Within HSE06, H2 Na1 Pd1 Rb1 in I4mm is found to have a theoretical Eg of 0.63 eV. Gd1 Rh3 in R-3m was studied in r2SCAN, where its net spin moment equals 1.72 Bohr magnetons per atom. C2 Pt1 U2 in I4/mmm was studied in PBEsol (remark: the magnetic order is undecided), where its net spin moment equals 0.47 Bohr magnetons per atom. Fe1 Ir1 in P4/mmm (no spin) was studied in r2SCAN, where its mass per unit volume equals 16.89 g/cm³, its cohesive energy per atom equals 5.59 eV/atom and its N(EF) equals 1.198 per eV per atom.